crystal	space group	case	functional	lowest optical-branch frequency at the BZ center (negative for an imaginary mode) [cm-1]
CaCdK$_{2}$Sb$_{2}$	P$\bar{4}$m2, no. 115	+1.2% [100] uniaxial strain	HSE06	71.49
CaCrMnP$_{2}$	I$\bar{4}$m2, no. 119	(100) in-plane biaxial strain of -1.5%	PBEsol	205.2